ωB97X-D3(BJ) predicts that gaseous TaF5(AsH3)⁻ (doublet, anion of: (arsine)pentafluorotantalum) has a widest angle at tantalum between two Ta–F bonds of 176 °.